DFT results

SiO2 (amorphous, dried, strained exposed Si, 1.4 free OH/nm²), reaction GeH4 → GeH3* + H* (with the H going to the surface's O, opening one of the surface's Si-O bonds), 1.45 nm² cell, gas at 10 Pa by transition-state theory on optB88-vdW//r²SCAN+rVV10 (remark: r2SCAN+rVV10 missed its lab check on sticking probabilities; one patch of a glass that a learned potential made; the slab has a lower form) → Arrhenius activation energy referenced to the adsorbed state at 250 °C 1.27 eV, log10 of the surface reaction rate constant relative to the adsorbed state, k in s⁻¹, T = 250 °C -0.2, log10(k_rev/s⁻¹) at 250 °C -5.4, log10 of the reactive uptake coefficient at 250 °C -11.3